DFT results

crystal  system  method  remark  log10 of that cell's dilute-gas permeability in mol/(m s Pa) at 200 °C  log10 of that cell's dilute-gas permeability in mol/(m s Pa) at 400 °C  log10 of that cell's dilute-gas permeability in mol/(m s Pa) at 900 °C
vitreous SiO₂  one CO2 molecule, at one cell's bottleneck, in a ring of 9 Si and 9 O atoms, centred 2.19 Å from the nearest atom of the undisturbed glass, closest contact C to O 2.53 Å  transition-state theory on r²SCAN+rVV10  not checked against measurements; a learned potential made the glass; uncertain by an order of magnitude or more; a real film may be far more permeable  -23.4  -21.1  -18.6